{"compound": "La3Pt3Bi4", "space_group": "I-43d", "method": "r2SCAN", "density of states within about 0.4 eV of the Fermi level [states/eV per atom]": 0.769}
{"compound": "monoclinic SnMoS4 (tin molybdenum sulfide)", "space_group": "#11", "system": "(001)-plane biaxial strain: -1.5%, cell clamped out of plane", "method": "vdW-DF-C09", "density of states within about 0.4 eV of the Fermi level [states/eV per atom]": 0.244}
{"compound": "monoclinic Co2Ni3Si10 (cobalt nickel silicide)", "space_group": "#12", "system": "ε_biax = -1% in the (001) plane", "method": "PBE", "density of states within about 0.4 eV of the Fermi level [states/eV per atom]": 0.178, "energy relative to the unstrained cell [meV/atom]": 2.176, "mean in-plane stress, positive in tension [GPa]": -2.780}
{"compound": "orthorhombic HfTi2VO8 (hafnium titanium vanadium oxide)", "space_group": "#47", "system": "+2% uniaxial deformation along [001], cell otherwise fixed", "method": "PBE", "remark": "doubtful: the average over energy may be far from the value at the Fermi level itself, and can even change the other way", "density of states within about 0.4 eV of the Fermi level [states/eV per atom]": 0.251}
{"compound": "MgNiCr4O8", "space_group": "F-43m", "system": "+2.4% biaxial strain in the (111) plane", "method": "LDA", "remark": "doubtful", "density of states within about 0.4 eV of the Fermi level [states/eV per atom]": 0.610, "spin polarisation near the Fermi level [%]": 15.38}
{"compound": "PbSi11", "space_group": "Cm", "method": "PBEsol", "density of states within about 0.4 eV of the Fermi level [states/eV per atom]": 0.081}
{"compound": "monoclinic Ti4FeS8 (titanium iron sulfide)", "space_group": "#12", "system": "at 2.5 GPa", "method": "GFN1-xTB (tight binding)", "remark": "doubtful: it relaxed to a cell whose proportions differ from the given one's by over 8%", "density of states within about 0.4 eV of the Fermi level [states/eV per atom]": 1.780}
{"compound": "W2MoReS8", "space_group": "P-6m2", "method": "r2SCAN+rVV10", "density of states within about 0.4 eV of the Fermi level [states/eV per atom]": 0.291}
{"compound": "monoclinic ordered NiGe0.375Si0.625", "space_group": "#8", "method": "PBEsol", "density of states within about 0.4 eV of the Fermi level [states/eV per atom]": 0.286}
{"compound": "trigonal Sc2Ge2Te5", "space_group": "#164", "system": "ordering with P-3m1 symmetry, 14% of pairs unlike", "method": "LDA (VWN)", "density of states within about 0.4 eV of the Fermi level [states/eV per atom]": 0.219}
{"compound": "cubic ZnMn2Te4 (zinc manganese telluride)", "space_group": "#227", "method": "revPBE", "density of states within about 0.4 eV of the Fermi level [states/eV per atom]": 0.448, "spin polarisation near the Fermi level [%]": 53.08, "largest spin moment on one atom [μB]": 3.827}
{"compound": "monoclinic ordered In0.5Ga0.5Se0.5Te0.5", "space_group": "#8", "system": "ε_biax = -1.5% in the (100) plane", "method": "PBEsol", "density of states within about 0.4 eV of the Fermi level [states/eV per atom]": 0.402, "energy relative to the unstrained cell [meV/atom]": 3.989, "mean in-plane stress, positive in tension [GPa]": -1.654}
{"compound": "trigonal Ge2SbInTe5", "space_group": "#156", "system": "ε_biax = +1.2% in the (0001) plane", "method": "r2SCAN", "density of states within about 0.4 eV of the Fermi level [states/eV per atom]": 0.227}
{"compound": "trigonal PtSSe", "space_group": "#156", "method": "LDA", "density of states within about 0.4 eV of the Fermi level [states/eV per atom]": 0.225}
{"compound": "GeSi3C3Sn", "space_group": "Pm", "system": "+0.75% uniaxial strain along [001]", "method": "r2SCAN", "density of states within about 0.4 eV of the Fermi level [states/eV per atom]": 0.073, "energy relative to the unstrained cell [meV/atom]": 0.699, "uniaxial stress, positive in tension [GPa]": 2.171}
{"compound": "trigonal HfRu3Nb2N6 (hafnium ruthenium niobium nitride)", "space_group": "#156", "method": "r2SCAN+SOC", "density of states within about 0.4 eV of the Fermi level [states/eV per atom]": 0.411}
{"compound": "monoclinic intermetallic MnFe2CoNi8", "space_group": "#12", "system": "[100] axis strained uniaxially by +1%", "method": "PBEsol", "density of states within about 0.4 eV of the Fermi level [states/eV per atom]": 0.892, "spin polarisation near the Fermi level [%]": -36.25, "largest spin moment on one atom [μB]": 3.106}
{"compound": "tetragonal Ba3Fe2O5Se", "space_group": "#123", "method": "r2SCAN+rVV10", "density of states within about 0.4 eV of the Fermi level [states/eV per atom]": 0.196, "spin polarisation near the Fermi level [%]": -52.24, "largest spin moment on one atom [μB]": 3.868}
{"compound": "monoclinic ordered ScAl0.5Ga1.5P3", "space_group": "#8", "system": "at 1.5 GPa", "method": "PBE", "density of states within about 0.4 eV of the Fermi level [states/eV per atom]": 0.291}
{"compound": "hexagonal Ta3SnSe6 (tantalum tin selenide)", "space_group": "#193", "method": "PBE", "density of states within about 0.4 eV of the Fermi level [states/eV per atom]": 0.305}
{"compound": "trigonal TaMoSe3Te", "space_group": "#156", "method": "PBE", "density of states within about 0.4 eV of the Fermi level [states/eV per atom]": 0.414}
{"compound": "monoclinic ZrNbRu2Si2 (zirconium niobium ruthenium silicide)", "space_group": "#6", "method": "PBEsol", "density of states within about 0.4 eV of the Fermi level [states/eV per atom]": 0.621}
{"compound": "hexagonal HfMo2N3 (hafnium molybdenum nitride)", "space_group": "#194", "system": "ε_biax = +1% in the (11-20) plane", "method": "PBE", "density of states within about 0.4 eV of the Fermi level [states/eV per atom]": 0.348}
{"compound": "orthorhombic W2MoS9 (tungsten molybdenum sulfide)", "space_group": "#65", "system": "at 2 GPa", "method": "GFN1-xTB (tight binding)", "density of states within about 0.4 eV of the Fermi level [states/eV per atom]": 0.488}
{"compound": "hexagonal Sc12MnCoTe4 (scandium manganese cobalt telluride)", "space_group": "#189", "system": "at 8 GPa", "method": "PBE", "density of states within about 0.4 eV of the Fermi level [states/eV per atom]": 0.954}
{"compound": "orthorhombic Si8CGe7", "space_group": "#38", "method": "GFN1-xTB (tight binding)", "density of states within about 0.4 eV of the Fermi level [states/eV per atom]": 0.084}
{"compound": "monoclinic ordered Zr0.5Ti0.5Si0.5Ge0.5", "space_group": "#6", "system": "[010] axis strained uniaxially by -0.8%", "method": "PBE", "density of states within about 0.4 eV of the Fermi level [states/eV per atom]": 0.404}
{"compound": "hexagonal Ta2Al3C4 (tantalum aluminum carbide)", "space_group": "#194", "system": "ε_biax = -1% in the (11-20) plane", "method": "PBEsol", "density of states within about 0.4 eV of the Fermi level [states/eV per atom]": 0.138, "energy relative to the unstrained cell [meV/atom]": 3.060, "mean in-plane stress, positive in tension [GPa]": -4.276}
{"compound": "orthorhombic ordered Sn1.5Si1.5Ge2C", "space_group": "#25", "system": "ε_biax = -2% in the (100) plane", "method": "PBEsol", "density of states within about 0.4 eV of the Fermi level [states/eV per atom]": 0.133, "energy relative to the unstrained cell [meV/atom]": 5.130, "mean in-plane stress, positive in tension [GPa]": -2.333}
{"compound": "monoclinic Zr2Sn3Se10 (zirconium tin selenide)", "space_group": "#12", "system": "(100)-plane biaxial strain: +3%, cell clamped out of plane", "method": "LDA", "density of states within about 0.4 eV of the Fermi level [states/eV per atom]": 0.292}
{"compound": "Sn2SSe3", "space_group": "P-6m2", "method": "LAK", "remark": "doubtful", "density of states within about 0.4 eV of the Fermi level [states/eV per atom]": 0.320}
{"compound": "monoclinic Sn4Si4C5Ge3", "space_group": "#6", "method": "r2SCAN", "density of states within about 0.4 eV of the Fermi level [states/eV per atom]": 0.117}